DFT results

Within DD-PBE0 on HSE06 geometries, interstitial H adjacent to As at the N position (H_i–As_N) in GaN (charge 0, spin 1/2, about Cs symmetry, nucleus: Ga with 1 H at 1.82 Å and 3 N at 1.96 to 1.97 Å, with the most spin) (remark: this charge is never the stable one) is found to have a ⁶⁹Ga nuclear quadrupole coupling eQV_zz/h of 16.2 MHz and an integrated spin magnetization in the atom's Voronoi volume of 0.237 electrons.